DFT results

At the r2SCAN level, neutral antisite palladium on the platinum sublattice in PdPt [P6̄m2, hexagonal] (36-atom simulation cell, Pt-rich chemical potentials) shows an E_f of 0.05 eV.